Task: estimate the r²SCAN+rVV10 result for a freestanding (101)-oriented tetragonal HfO₂ (P42/nmc) thin film with a thickness of 4 cation layers (indexed on a 3.6 × 3.6 × 5.2 Å cell, bare) (remark: not checked against measurements).
Answer: diagonal component of the surface stress tensor along the 7.13 Å cell edge (tension positive) 6.10 N/m, surface stress component perpendicular to the 7.13 Å axis (positive in tension) 5.34 N/m and magnitude of the surface shear stress along the 7.13 Å cell edge 0.02 N/m